DFT results

the reaction Ru(C6H6)(chd)* → Ru(cyclo[CCHCHCHCHCH])(chd)* + H* on Ru(10-15) precovered with 5.9 O per nm² (1.69 nm² cell, chd: 1,3-cyclohexadiene) was studied in harmonic transition-state theory on optB88-vdW//rev-vdW-DF2 (remark: the same calculation in rev-vdW-DF2 missed its lab check on clean surfaces' barriers; the layer rearranges into a higher form than its reference, and a lower one may exist; the search may have missed a lower arrangement of the layer; may be too fast, as any rise to the separated fragments isn't counted), where its log10 of the reaction probability per collision from the gas (300 °C, if the layer doesn't block it) equals 0.0.
Within harmonic transition-state theory on r²SCAN+rVV10//rev-vdW-DF2, the reaction MoCp2Cl2* → Mo(cyclo[CCHCHCHCH])CpCl2* + H* on Mo(110) precovered with 9.1 NH per nm² (1.75 nm² cell) (remark: the same calculation in rev-vdW-DF2 missed its lab check on clean surfaces' barriers; the layer has a lower arrangement that the search missed; the layer rearranges into a higher form than its reference, and a lower one may exist; the barrier may be too low, as DFT didn't follow the whole path; any barrier to entering the layer is left out; may be too fast, as any rise to the separated fragments isn't counted) is found to have a log10 of the reaction probability per collision from the gas (300 °C, if the layer doesn't block it) of 0.0.